| Crystal | Space group | Case | Functional | Remark | Surface formation energy [J/m²] |
|---|---|---|---|---|---|
| CoMo2S4 | C2/m | (1 0 0) facet, 16.9 Å film | DFT-PBEsol | doubtful: it includes the strain energy of another functional's geometry | 2.61 |